Simulation summary

We ran PBEsol on the polar Pca2₁ phase of Hf0.5Zr0.5O2 with 12.5 cat.% Sb and compensating vacancies on 3.12% of O sites (stress-free, one quasi-random Hf14Zr14Sb4O62 cell) (remark: not checked against measurements; uncertain, as one strain is very soft) and found that its Hill bulk modulus is 166 GPa and its Hill shear modulus is 80 GPa. We ran LDA on cation-codoped polar orthorhombic Hf0.5Zr0.5O2 containing Gd (6.25% of cation sites) and Ta (6.25% of cation sites) (stress-free, one quasi-random Hf14Zr14Gd2Ta2O64 cell) (remark: not checked against measurements) and found that its Hill bulk modulus is 227 GPa and its Hill shear modulus is 111 GPa.